compound, case, theory, remark, result
"Si₀.₅Ge₀.₅(100) with OH on each dimer's Si and H on its Ge, on alternate sides of the row, with adsorbed SiHCl₃", "coverage 0.82 per nm², intact", r2SCAN+rVV10, "one random arrangement of the alloy; at best metastable, as a reacted form is lower in r2SCAN+rVV10", "total Bader charge summed over the adsorbate atoms, net of nuclear charge 0.00 e; vacuum-level change caused by the adsorbate 0.21 eV"
MoF₆/m-HfO₂(001) (clean surface), "coverage 0.95 per nm², intact", r2SCAN+rVV10, "partly dissociated, with a bond stretched by over 18%; the surface is metastable, as it has a lower form; at best metastable, as a reacted form is lower in r2SCAN+rVV10; a bond of the surface opens", "total Bader charge summed over the adsorbate atoms, net of nuclear charge -0.61 e; vacuum-level change caused by the adsorbate 0.40 eV"
HfH(NH2)CpCl2 adsorbed on Hf/N-terminated HfN(100), -, rev-vdW-DF2, -, "q_Bader(ads) -0.98 e; ΔWF on adsorption, 1.03 nm² per adsorbate 0.25 eV; highest-frequency harmonic mode of the adsorbate 3434 cm^-1"
H adatom on Si-terminated NiSi₂(111) at an H precoverage of 7.8 nm⁻², 1.15 nm² cell, rev-vdW-DF2, -, q_Bader(ads) -0.27 e; change in work function due to adsorption -0.06 eV; highest-frequency harmonic mode of the adsorbate 1775 cm^-1
NH2 adsorbed on Rh(211) precovered with 1.7 (EtCp) per nm², 1.78 nm² cell, rev-vdW-DF2, -, q_Bader(ads) -0.28 e; change in work function due to adsorption -0.15 eV; highest-frequency harmonic mode of the adsorbate 3445 cm^-1
CHOH adsorbed on Ru(0001) precovered with 5.9 O per nm², 1.02 nm² cell, rev-vdW-DF2, -, q_Bader(ads) -0.25 e; change in work function due to adsorption -0.50 eV; highest-frequency harmonic mode of the adsorbate 3508 cm^-1
HCOOH adsorbed on Ir(111) precovered with 1.9 hfac per nm², "1.61 nm² cell, hfac: hexafluoroacetylacetonate", rev-vdW-DF2, -, q_Bader(ads) 0.06 e; change in work function due to adsorption -0.44 eV; highest-frequency harmonic mode of the adsorbate 3025 cm^-1
EtSH adsorbed on bare amorphous Al2O3, "coverage 0.90 per nm², intact", r2SCAN+rVV10, "one small patch, and a learned potential made the glass; at best metastable, as a reacted form is lower in r2SCAN+rVV10", "total Bader charge summed over the adsorbate atoms, net of nuclear charge 0.02 e; vacuum-level change caused by the adsorbate -0.92 eV"
Co(CH₂CHCH₂)(CO)₃ adsorbed on the Si-terminated CoSi₂(111) surface pre-covered by 6.1 I nm⁻², 1.49 nm² cell, rev-vdW-DF2, the search may have missed a lower arrangement of the layer, q_Bader(ads) -0.03 e; change in work function due to adsorption 0.11 eV; highest-frequency harmonic mode of the adsorbate 3128 cm^-1
"SiHI₂(ads) on (Ni,Si)-terminated NiSi(111) with CH₂CHCH₂(ads) already present at 1.7 nm⁻²", 1.16 nm² cell, rev-vdW-DF2, an adsorbed state may be short-lived, q_Bader(ads) -0.14 e; change in work function due to adsorption 0.42 eV; highest-frequency harmonic mode of the adsorbate 2073 cm^-1
Al(dmap)Cl adsorbed on Al/Cu-terminated θ-CuAl2(101), dmap: 1-dimethylamino-2-propoxide, rev-vdW-DF2, -, "q_Bader(ads) 0.26 e; ΔWF on adsorption, 1.41 nm² per adsorbate -1.25 eV; highest-frequency harmonic mode of the adsorbate 3057 cm^-1"
MoCp2Cl2 adsorbed on Mo(110) precovered with 11.4 H per nm², 1.75 nm² cell, rev-vdW-DF2, an adsorbed state may be short-lived, q_Bader(ads) -0.40 e; change in work function due to adsorption -1.44 eV; highest-frequency harmonic mode of the adsorbate 3166 cm^-1
SiHCl₃ adsorbed on the silicon-terminated (112) face of tetragonal MoSi₂ already covered with 8.1 chlorine atoms per square nanometer, 1.24 nm² cell, rev-vdW-DF2, the surface itself rearranges; the layer has a lower arrangement that the search missed; may include a further rebuilding of the surface, q_Bader(ads) 0.00 e; change in work function due to adsorption 0.15 eV; highest-frequency harmonic mode of the adsorbate 2215 cm^-1
"GaEt3 adsorbed on fluorinated bixbyite Y2O3(111), with 3.1 bridging F per nm²", "coverage 0.52 per nm², intact", r2SCAN+rVV10, -, "total Bader charge summed over the adsorbate atoms, net of nuclear charge -0.11 e; vacuum-level change caused by the adsorbate 0.13 eV"
atomic Ru adsorbed on Ru/Si-terminated CsCl-type RuSi(110) precovered with 14.4 Ru per nm², 0.97 nm² cell, rev-vdW-DF2, the surface itself rearranges; the program warned about an electronic state, q_Bader(ads) -0.04 e; change in work function due to adsorption 0.09 eV; highest-frequency harmonic mode of the adsorbate 187 cm^-1
"CH₂CHCH* on Si-terminated RhSi(011) (MnP prototype, b < a < c) at a preadsorbed Cl coverage of 6.3 nm⁻²", 1.58 nm² cell, rev-vdW-DF2, -, q_Bader(ads) -0.15 e; change in work function due to adsorption -0.21 eV; highest-frequency harmonic mode of the adsorbate 3050 cm^-1
CH₂C(C)C(C)CH₂/RuAl(110) with mixed Al/Ru termination, -, rev-vdW-DF2, -, "q_Bader(ads) -1.65 e; ΔWF on adsorption, 1.01 nm² per adsorbate -0.38 eV; highest-frequency harmonic mode of the adsorbate 3115 cm^-1"
Ta(CH₃)₃Cl adsorbed on the Al-terminated (110) face of Al₃Ta after preadsorption of 2.9 C₂H₅ species per nm², 1.4 nm² cell, rev-vdW-DF2, -, q_Bader(ads) -1.68 e; change in work function due to adsorption -0.34 eV; highest-frequency harmonic mode of the adsorbate 3040 cm^-1
Al(C₂H₅)/D0_23-ZrAl₃(110) (Al-terminated), -, rev-vdW-DF2, -, "q_Bader(ads) 0.15 e; ΔWF on adsorption, 1.47 nm² per adsorbate -0.09 eV; highest-frequency harmonic mode of the adsorbate 2984 cm^-1"
TiCpCl2 adsorbed on Si/Ti-terminated Ti5Si3(0001), -, rev-vdW-DF2, "the program warned about an electronic state; an adsorbate's ring lies on the surface, and has nearly left its metal", "q_Bader(ads) -0.99 e; ΔWF on adsorption, 1.44 nm² per adsorbate -0.22 eV; highest-frequency harmonic mode of the adsorbate 3148 cm^-1"
atomic H adsorbed on Al/Rh-terminated RhAl(110) precovered with 15.8 Al per nm², 1.01 nm² cell, rev-vdW-DF2, the surface itself rearranges, q_Bader(ads) -0.70 e; change in work function due to adsorption 0.35 eV; highest-frequency harmonic mode of the adsorbate 1767 cm^-1
"ZnEt2 adsorbed on fluorinated MgO(111), with 13.1 bridging F per nm²", "coverage 1.09 per nm², intact", r2SCAN+rVV10, -, "total Bader charge summed over the adsorbate atoms, net of nuclear charge 0.02 e; vacuum-level change caused by the adsorbate 0.01 eV"
Hf(NEtMe)4 adsorbed on bare Ta(110), "coverage 0.81 per nm², intact", r2SCAN+rVV10, -, "total Bader charge summed over the adsorbate atoms, net of nuclear charge -0.69 e; adsorbate-induced work function change -1.98 eV"
CHCHNH adsorbed on Al-terminated NiAl(100), -, rev-vdW-DF2, -, "q_Bader(ads) -1.74 e; ΔWF on adsorption, 1.0 nm² per adsorbate -0.57 eV; highest-frequency harmonic mode of the adsorbate 3346 cm^-1"
"WCl₆ on tetragonal WSi₂(112), Si-terminated, precovered with N(CH₃)₂ (3.2 nm⁻²)", 1.24 nm² cell, rev-vdW-DF2, it may split as it lands, q_Bader(ads) -1.34 e; change in work function due to adsorption 1.26 eV; highest-frequency harmonic mode of the adsorbate 366 cm^-1
"IrF₆/IrAl(110) adsorption system (Al/Ir-terminated, precovered with 15.6 Ir atoms nm⁻²)", 1.02 nm² cell, rev-vdW-DF2, -, q_Bader(ads) -1.07 e; change in work function due to adsorption 1.70 eV; highest-frequency harmonic mode of the adsorbate 647 cm^-1
SiBr adsorbed on Si-terminated NbSi2(10-12) precovered with 15.6 Si per nm², 1.53 nm² cell, rev-vdW-DF2, the surface itself rearranges; an adsorbed state may be short-lived; the layer has a lower arrangement that the search missed; the layer is metastable, q_Bader(ads) 0.03 e; change in work function due to adsorption 0.06 eV; highest-frequency harmonic mode of the adsorbate 459 cm^-1
Al(C₂H₅)₃Cl on η2-CuAl(001) with mixed Al/Cu termination (cell axes ordered b < c < a), -, rev-vdW-DF2, -, "q_Bader(ads) -0.88 e; ΔWF on adsorption, 1.23 nm² per adsorbate -0.22 eV; highest-frequency harmonic mode of the adsorbate 3001 cm^-1"
Sc(Me-amd)3 adsorbed on Al/Sc-terminated Al3Sc(111) precovered with 6.9 H per nm², "2.03 nm² cell, Me-amd: N,N'-dimethylacetamidinate", rev-vdW-DF2, the search may have missed a lower arrangement of the layer, q_Bader(ads) -0.53 e; change in work function due to adsorption -1.44 eV; highest-frequency harmonic mode of the adsorbate 3061 cm^-1
Si₂Cl₆ adsorbed on the Si-terminated TaSi₂(101̄2) surface precovered with 11.8 Si atoms/nm², 1.53 nm² cell, rev-vdW-DF2, -, q_Bader(ads) -0.08 e; change in work function due to adsorption -0.09 eV; highest-frequency harmonic mode of the adsorbate 581 cm^-1
Ta(NH2)Cp(CO)2 adsorbed on N-terminated ε-TaN(10-11), -, rev-vdW-DF2, -, "q_Bader(ads) -1.56 e; ΔWF on adsorption, 1.96 nm² per adsorbate -0.37 eV; highest-frequency harmonic mode of the adsorbate 3402 cm^-1"
"IrCl(CO)₃ adsorbed on an IrSi(011) slab (axes b < a < c), Si-terminated and precovered with 10.2 H per nm²", 1.57 nm² cell, rev-vdW-DF2, "the layer rearranges into a higher form than its reference, and a lower one may exist", q_Bader(ads) -1.08 e; change in work function due to adsorption 0.02 eV; highest-frequency harmonic mode of the adsorbate 2037 cm^-1